Within r²SCAN+D3(BJ), a neutral O-site vacancy ($\mathrm{V_{O}}$) in HfO$_{2}$ [P-3m1] (27-atom supercell, O-rich conditions) is found to have a formation energy of 7.41 eV.

Within PET-OMat-S (machine-learned potential), a neutral C-site vacancy ($\mathrm{V_{C}}$) in ThAl$_{4}$C$_{4}$ [I4/m] (27-atom simulation cell, with respect to the elemental phases) is found to have a formation energy of 1.03 eV.

Within DFT (PBE), a neutral Br-on-Cl antisite ($\mathrm{Br_{Cl}}$) (site 2 of 2) in Cs$_{5}$Cl$_{3}$Br$_{2}$ [Cmmm] (30-atom simulation cell, with respect to the elemental phases) (remark: doubtful: it includes the strain energy of another functional's geometry) is found to have a formation energy of 0.34 eV.

Within DFT (PBE), neutral H in an interstitial position ($\mathrm{H_{i}}$) in Hf$_{3}$TiO$_{8}$ [Fmm2] (24-atom simulation cell, with respect to the elemental phases) is found to have a formation energy of 2.05 eV.